Calculated properties

When a surface Hf atom (bonded to 6 O, and to O of the adsorbate; 1.1 Å below the adsorbate-free surface's top heavy atom) beside intact adsorbed MeOH on HfO₂(001) (monoclinic, hydroxylated, bridging OH at 7.6 nm⁻²) (coverage 0.95 per nm²) is calculated with PBEsol ΔSCF on r2SCAN+rVV10 geometries (remark: its lab check passed, but had no case like this; less sure for a transition metal in a compound), the ΔEB(Hf 4f7/2) relative to the substrate line is 0.06 eV.